Simulation summary

GST-124, two-dimensional (2D) nanosheet
functional: DFT-PBE
computed smallest valence-to-conduction band gap at the same k-point: 0.922 eV